At the DFT (r2SCAN) level, Cu₂F₆Mg [Pnnm, orthorhombic] (for T = 300 K) shows a frequency below which phonons contribute 50% of κL in 100 nm grains of 70 1/cm and a frequency below which phonons contribute 90% of κL in 100 nm grains of 205 1/cm.

At the r2SCAN+rVV10 level, Ca₂InLaSe₄ [P2/m, monoclinic] (for T = 300 K) (remark: These force constants put the top of the spectrum at 230 cm⁻¹, where frozen waves give 243, so the fit is doubtful) shows an a-axis phonon thermal conductivity κph of 2.0 W m-1 K-1, a LTC along the b-axis of 2.2 W m-1 K-1 and a lattice thermal conductivity along [001] of 1.7 W m-1 K-1.

At the r2SCAN+rVV10 and r2SCAN level, Ga2GeTe [I-42d] shows a longitudinal e_max of 0.39 C m⁻², a largest longitudinal piezoelectric modulus d of 4.6 pC/N, a maximum shear piezoelectric response d_shear of 8.5 pC/N, a hydrostatic d coefficient magnitude of 0.0 pC/N, a maximum longitudinal piezoelectric voltage coefficient of 31.5 mV m/N and a largest squared thickness coupling factor of 0.9 %.

According to DFT (r2SCAN), Al₃Mg₂S₈Ti [R3̄m, rhombohedral] has a √⟨u²⟩ per Cartesian component for Mg at 0 K of 0.056 Å, a √⟨u²⟩ per Cartesian component for Al at 0 K of 0.054 Å, a √⟨u²⟩ per Cartesian component for Ti at 0 K of 0.046 Å and a √⟨u²⟩ per Cartesian component for S at 0 K of 0.050 Å.

At the HSE06 + SOC level, mobile holes (h⁺) in alpha-hafnium oxide phosphate shows a highest power factor normalised by the relaxation time at room temperature of 11 ×10¹⁰ W/(m K² s), a highest power factor normalised by the relaxation time at 600 K of 19 ×10¹⁰ W/(m K² s) and a highest power factor normalised by the relaxation time at 900 K of 21 ×10¹⁰ W/(m K² s).

According to DFT (r2SCAN), Ga₅Mn₂ [P4/mbm, tetragonal] (for T = 600 K) has a median group velocity of heat-carrying phonons along the direction of lowest thermal conductivity of 1.7 km s⁻¹ and a median phonon lifetime (heat-carrying modes, minimum-κ direction) of 2.9 ps.

At the DFT (r2SCAN) level, BaFS₂Sc [P4/mmm, tetragonal] shows a heat of formation of -2.9 eV per atom.

According to PBEsol + SOC, CaGe₂Ir₂ [I4/mmm, tetragonal] has a ħΩ_p of 4.1 eV, a square root of the mean-square Fermi velocity of 0.64 ×10⁶ m/s, a total DOS at the Fermi level (both spins) of 0.28 per eV per atom, an electron-phonon coupling strength of 0.24, an electron-phonon coupling parameter for transport of 0.25 and a median phonon energy weighted by α_tr²F(ω)/ω of 14 meV.

At the hybrid DFT (HSE06) level, the 3d5/2 core orbital of tin in CdCu₂SnTe₄ [I4̄2m, tetragonal] shows a binding energy below the valence band edge of 483.18 eV.

At the r2SCAN+U and HSE06 level, SrMoF7 [P21] shows a maximum thickness-shear electromechanical coupling coefficient k² of 0.7 %, a maximum effective transverse piezoelectric coefficient e31,f of 0.22 C m⁻² and a largest piezoelectric energy harvesting (PEH) figure of merit of 0.54 GPa.

According to DFT (r2SCAN), BaNd₂O₇Sc₂ [P4₂/mnm, tetragonal] (for T = 600 K) has an ω at 50% κph accumulation of 51 1/cm and an ω at 90% κph accumulation of 242 1/cm.

According to hybrid DFT (HSE06), AuCdCsS₂ [Cmme, orthorhombic] has an ε_inf of 4.69, a refractive index (RI) of 2.17, a birefringence of 0.233, a reflectance in the transparent region below the gap of 0.136 and an electronic part of the polarisability (αel) of 18.2 Å³ per formula unit.